First-principles data

compound & symmetry & theory & average O-site bond length (6 nearest neighbors) [Å] \\
\hline
SrCa₅O₆ & C2/m & r²SCAN & 2.431 \\
Ca₆Se₃O₂ & C2/m & HSE06 & 2.575 \\
Sc4CO & P2/m & r²SCAN & 2.259 \\